At the r2SCAN+U level, tetragonal Fe8 Mn1 O16 Zn3 (space group P4̄m2, tetragonal) shows a rms displacement at 298 K (Zn, c) of 0.074 Å, a rms displacement at 298 K (Zn, perpendicular to c) of 0.073 Å, a rms displacement at 298 K (Mn, c) of 0.072 Å, a rms displacement at 298 K (Mn, perpendicular to c) of 0.072 Å, a rms displacement at 298 K (Fe, c) of 0.068 Å and a rms displacement at 298 K (Fe, perpendicular to c) of 0.068 Å.
According to r2SCAN+U, monoclinic Ga2 O8 V3 (space group C2/c, monoclinic) has a rms displacement at 298 K (Ga, a) of 0.066 Å, a rms displacement at 298 K (Ga, b) of 0.065 Å, a rms displacement at 298 K (Ga, c) of 0.063 Å, a rms displacement at 298 K (V, a) of 0.063 Å, a rms displacement at 298 K (V, b) of 0.068 Å and a rms displacement at 298 K (V, c) of 0.063 Å.
According to r2SCAN, tetragonal As2 Ge1 Zn1 (space group P4̄m2, tetragonal) has a rms displacement at 298 K (Zn, c) of 0.103 Å, a rms displacement at 298 K (Zn, perpendicular to c) of 0.103 Å, a rms displacement at 298 K (Ge, c) of 0.089 Å, a rms displacement at 298 K (Ge, perpendicular to c) of 0.086 Å, a rms displacement at 298 K (As, c) of 0.086 Å and a rms displacement at 298 K (As, perpendicular to c) of 0.088 Å.
According to r2SCAN+U, Na2CrH2F8 (space group C2/m) has a rms displacement at 298 K (Na, a) of 0.124 Å, a rms displacement at 298 K (Na, b) of 0.132 Å, a rms displacement at 298 K (Na, c) of 0.131 Å, a rms displacement at 298 K (Cr, a) of 0.095 Å, a rms displacement at 298 K (Cr, b) of 0.098 Å and a rms displacement at 298 K (Cr, c) of 0.091 Å.
At the r2SCAN level, orthorhombic Ca1 Cu2 O4 (space group Pmna, orthorhombic) shows a rms displacement at 298 K (Ca, a) of 0.076 Å, a rms displacement at 298 K (Ca, b) of 0.088 Å, a rms displacement at 298 K (Ca, c) of 0.089 Å, a rms displacement at 298 K (Cu, a) of 0.063 Å, a rms displacement at 298 K (Cu, b) of 0.090 Å and a rms displacement at 298 K (Cu, c) of 0.076 Å.
At the r2SCAN level, rhombohedral Cr3 Ga1 Mn2 Se8 (space group R3̄m, rhombohedral) shows a rms displacement at 298 K (Mn, c) of 0.098 Å, a rms displacement at 298 K (Mn, perpendicular to c) of 0.097 Å, a rms displacement at 298 K (Ga, c) of 0.092 Å, a rms displacement at 298 K (Ga, perpendicular to c) of 0.111 Å, a rms displacement at 298 K (Cr, c) of 0.084 Å and a rms displacement at 298 K (Cr, perpendicular to c) of 0.083 Å.
According to r2SCAN+rVV10, orthorhombic F1 N1 Si1 (space group Pmn2₁, orthorhombic) has a rms displacement at 298 K (F, a) of 0.114 Å, a rms displacement at 298 K (F, b) of 0.103 Å and a rms displacement at 298 K (F, c) of 0.115 Å.
According to r2SCAN, monoclinic F1 Ir1 Se2 (space group C2/m, monoclinic) has a rms displacement at 298 K (F, a) of 0.122 Å, a rms displacement at 298 K (F, b) of 0.099 Å and a rms displacement at 298 K (F, c) of 0.107 Å.
At the r2SCAN level, tetragonal Ag1 Cu2 S4 Ta1 (space group P4̄2m, tetragonal) shows a rms displacement at 298 K (S, c) of 0.114 Å and a rms displacement at 298 K (S, perpendicular to c) of 0.107 Å.
At the r2SCAN level, rhombohedral B2 Bi1 O6 Sc1 (space group R3̄, rhombohedral) shows a rms displacement at 298 K (O, c) of 0.108 Å and a rms displacement at 298 K (O, perpendicular to c) of 0.086 Å.
According to r2SCAN, monoclinic As1 Cu3 S3 Se1 (space group Cm, monoclinic) has a rms displacement at 298 K (Cu, a) of 0.120 Å, a rms displacement at 298 K (Cu, b) of 0.125 Å, a rms displacement at 298 K (Cu, c) of 0.122 Å, a rms displacement at 298 K (As, a) of 0.086 Å, a rms displacement at 298 K (As, b) of 0.089 Å and a rms displacement at 298 K (As, c) of 0.087 Å.
According to r2SCAN, beta-NaFeO2-type ZnGeN₂ has a rms displacement at 298 K (N, a) of 0.064 Å, a rms displacement at 298 K (N, b) of 0.063 Å and a rms displacement at 298 K (N, c) of 0.063 Å.